Calculated properties

GaAuZn<sub>2</sub>Te<sub>4</sub> (space group I-42m), temperature: 600, bands: hse06, carriers: holes, doping: 19 / AMSET without the carriers' screening of phonons (r2SCAN's bands fitted to HSE06's, with spin-orbit coupling) / hole mobility at 600 K (AMSET): 63 cm²/Vs / AMSET hole mobility along the second-best axis at 600 K: 62 cm²/Vs / POP share of the total hole scattering rate at 600 K (pure crystal): 91 % / hole POP scattering rate at 600 K (undoped crystal): 54.4 per ps / μ<sub>h</sub> (p = 10¹⁹ cm⁻³, 600 K, AMSET): 50 cm²/Vs / AMSET-predicted p-type electrical conductivity at a carrier density of 10¹⁹ cm⁻³ and T = 600 K: 80 S/cm
normal spinel magnesium gallium oxide, carriers: electrons / full matrix elements in PBEsol, on HSE06's bands / electron mobility calculated with full electron–phonon matrix elements: 340 cm²/Vs